Calculated properties

* Ti4VAl2CN2 (R3m), neutral N vacancy, N-rich: r2SCAN meta-GGA defect formation energy 4.08 eV